DFT results

[r²SCAN on HSE06 geometries] monoclinic HfO2, complex of an O vacancy and C at the O position, charge +1, spin 1/2, on the O site with 4 Hf at a mean 2.20 Å and the O site with 3 Hf at a mean 2.08 Å, about C1 symmetry, nucleus: Hf with 5 O at 2.04 to 2.17 Å and 1 C at 2.16 Å, 2.16 Å from the atom with the most spin (remark: this charge is never the stable one; the isotropic part lacks core polarization): A_iso(¹⁷⁷Hf) = 13.9 MHz, ¹⁷⁷Hf anisotropic hyperfine parameter b (A∥ = a + 2b) = 4.08 MHz